Calculated properties

r2SCAN gives Rb3TbF6 (rubidium terbium fluoride) (space group P21/c) a total (electronic + ionic) dielectric constant of 8.3. r2SCAN+rVV10 predicts that monoclinic gallium(III) oxide has a total (electronic + ionic) dielectric constant of 10.9. In experiments on it, the static permittivity is 10 (approximate). r2SCAN+rVV10 predicts that LiSrSb (lithium strontium antimonide) (space group Pnma) has a total (electronic + ionic) dielectric constant of 16.2. r2SCAN predicts that La2WO6 (lanthanum tungsten oxide) (space group Ccce) has a total (electronic + ionic) dielectric constant of 14.4. r2SCAN+rVV10 gives BaLaAgCl6 (barium lanthanum silver chloride) (space group P3) a total (electronic + ionic) dielectric constant of 11.1. r2SCAN+rVV10 gives HgAlS2 (space group Amm2) a total (electronic + ionic) dielectric constant of 14.2. r2SCAN+rVV10 gives aluminium fluoride (space group I4132) a total (electronic + ionic) dielectric constant of 2.8. When AlF3 (R-3c) is measured, the static permittivity is 6. r2SCAN predicts that ZrVO3(PO4) (space group R-3) has a total (electronic + ionic) dielectric constant of 10.6. r2SCAN+rVV10 predicts that Na2LiI3 (sodium lithium iodide) (space group Cmc21) has a total (electronic + ionic) dielectric constant of 5.4. r2SCAN predicts that LiLuO2 (lithium lutetium oxide) (space group I41/amd) has a total (electronic + ionic) dielectric constant of 22.8. r2SCAN+rVV10 gives ZnSb2 (zinc antimonide) (space group P43212) a total (electronic + ionic) dielectric constant of 26.3. r2SCAN predicts that lanthanum tungsten nitride (space group R3c) has a total (electronic + ionic) dielectric constant of 73.6. r2SCAN predicts that Be3TaBO7 (space group R3m) has a total (electronic + ionic) dielectric constant of 11.3. r2SCAN gives Na2ZnGeS4 (space group I-4) a total (electronic + ionic) dielectric constant of 8.4. r2SCAN+rVV10 predicts that Cs3Sc3Hf2S10 (cesium scandium hafnium sulfide) (space group Cm) has a total (electronic + ionic) dielectric constant of 14.1. PBEsol predicts that LaBiNb2O8 (lanthanum bismuth niobium oxide) (space group C2) has a total (electronic + ionic) dielectric constant of 38.7.